DFT results

DFT (PBEsol) run on NaCl-type calcium selenide (110), 6.3 Å film finished: E_surf = 0.94 J/m^2